crystal & symmetry & system & theory & remark & ionization energy [eV] \\
\hline
NdTeCl & - & slab cut parallel to the (001) plane, approximately 8 Å thick, with S on the outermost Te sites & PBEsol+SOC & - & 5.5 \\
MgCd$_2$Te$_3$ & Cc & (010) facet, d$_{slab}$ = 13.7 Å & DFT-r2SCAN & - & 5.7 \\
Na$_2$Cu$_2$ZrS$_4$ & C2/m & (001) facet, d$_{slab}$ = 13.0 Å & HSE12s & - & 3.4 \\
ordered Hg$_{0.6}$Zn$_{0.4}$Te & I$\bar{4}$m2 & (100) facet, d$_{slab}$ = 8.9 Å & DFT-PBEsol & - & 4.9 \\
ordered Sc$_{0.6}$Ga$_{0.4}$N & Immm & (010) facet, d$_{slab}$ = 6.7 Å & DFT-HSE06 & - & 4.6 \\
KMgSbCl$_6$ & P312 & (11$\bar{2}$0) facet, d$_{slab}$ = 10.0 Å & DFT-PBEsol & - & 6.9 \\
Mg$_2$RuH$_6$ & Fm$\bar{3}$m & (111) facet, d$_{slab}$ = 11.4 Å & TASK & - & 5.2 \\
NaPSe$_3$ & C2/m & (110) facet, d$_{slab}$ = 12.0 Å & TASK & - & 5.8 \\
YPSe$_4$ & - & 2D sheet & TASK & - & 6.4 \\
Cd2ZnWO6 & P21/c & (010) surface, 5.5 Å film & DFT-r2SCAN & - & 6.6 \\
In$_3$P$_2$As & Pmn2$_1$ & (100) facet, d$_{slab}$ = 10.5 Å & rVV10 & - & 5.2 \\
BaSe$_2$O$_5$ & C2/c & 2D sheet, 2 layers thick & rVV10 & - & 6.4 \\
TeO$_2$ & Ima2 & (100) facet, d$_{slab}$ = 10.4 Å & DFT (LDA) & doubtful: the cells may differ in a second way, such as a distortion that only some of them made, so their differences needn't come from the stated change & 7.0 \\
Sc2CrF8 & C2/m & (110) surface, 10.2 Å film & DFT-PBEsol & - & 5.3 \\
La2PdO2 & I4/mmm & (100) surface, 7.9 Å film & DFT-r2SCAN & - & 2.8 \\
K$_3$H$_2$F & Immm & (100) facet, d$_{slab}$ = 3.9 Å & HISS & - & 4.6 \\
beta-SrCN$_2$ & - & (11$\bar{2}$0) facet, d$_{slab}$ = 5.9 Å & DFT-PBEsol & - & 3.7 \\
Rb$_2$TeSe$_2$ & Cmc2$_1$ & (110) facet, d$_{slab}$ = 12.7 Å & DFT (LDA) & - & 3.9 \\
BaSiTe3 & P-1 & (010) surface, 7.7 Å film & DFT-r2SCAN & - & 5.3 \\
Pb$_4$SnS$_4$Se & Imm2 & (010) facet, d$_{slab}$ = 8.9 Å & DFT-HSE06 & - & 4.6 \\
ordered Si$_{0.5}$Ge$_{0.5}$ & P2$_1$/m & (010) facet, 7.8 Å thick hydrogen-passivated film & DFT-r2SCAN & - & 4.7 \\
In4P3As & P3m1 & (11-20) surface, 6.3 Å film & SOGGA & - & 5.4 \\
MgYCuP$_2$ & P3m1 & (11$\bar{2}$0) facet, d$_{slab}$ = 16.0 Å & DFT-r2SCAN & - & 3.9 \\
PbAt$_2$ & R$\bar{3}$m & 2D sheet, 3 layers thick & r²SCAN+rVV10 & - & 5.9 \\